Computed values

formula & system & functional & remark & result \\
\hline
α-cristobalite SiO$_{2}$(101) with 4.9 NH$_{2}$ per 100 Å² & etch step (*O)3Si(OH) + H2O(g) + H2O(g) → (*O)2Si(OH)2 + *OH + H2O(g) (H2O breaking the Si-O back bond, with a second H2O as the proton's relay), 1.63 nm² cell & HSE06-D3(BJ)//r²SCAN+rVV10 with a CCSD(T) cluster correction & not checked against measurements; a better way to the gas may need less; the surface is metastable, as it has a lower form & desorption energy of the gas-phase product 0.34 eV \\
GaAs(110) (clean surface) & etch step *AsH2 + *AsH → *As + AsH3(g) (AsH3 forming from AsH2 and a neighbouring AsH; once the site has reacted with 3 HBr), 1.35 nm² cell & r²SCAN+rVV10 & not checked against measurements; a better way to the gas may need less; the product's form varies between like surfaces & desorption energy of the gas-phase product 1.03 eV \\
Ru(10-10) with 1.1 Cl per nm² on its terrace & etch step *RuOCl2 + *Cl → RuOCl3(g) (the Ru is an adatom, and takes Cl from the terrace), 0.92 nm² cell & r²SCAN+rVV10 & not checked against measurements; its electronic state is in doubt; r2SCAN+rVV10's magnetism here may be an artefact; the open-shell product is less sure & E$_{des}$ of the gaseous product 7.85 eV \\
Si(100)-(2×1), with one H on each dimer atom & etch step (*Si)2(*SiH)SiF + HF(g) + H2O(g) → (*Si)(*SiH)SiF2 + *SiH + H2O(g) (HF breaking the Si-Si back bond, with H2O as the proton's relay; doped with P; P in place of a subsurface Si, two bonds from the site), 1.18 nm² cell & RPBE//r²SCAN+rVV10 & not checked against measurements; a better way to the gas may need less; for very heavy doping, and the dopant's effect is uncertain by about 0.1 eV & desorption energy of the gas-phase product 0.00 eV \\
β-Si3N4(0001) with 6.0 NH2 and 6.0 NH per nm² & reaction N-H* + SiBr4 → N-SiBr3* + HBr (first ligand exchange), 1.50 nm² cell & rev-vdW-DF2//r²SCAN+rVV10 & not checked against measurements; includes a rearrangement after desorption & gaseous product desorption energy -0.15 eV \\